Simulation summary

compound; system; functional; remark; segregation energy relative to the same defect in bulk Si (negative = favorable) [eV]
diffusion of the pair of substitutional Ge and a vacancy on Si sites along the Σ5 (210)[001] symmetric tilt grain boundary in diamond-cubic Si; charge 0; r2SCAN; not checked against measurements; -1.87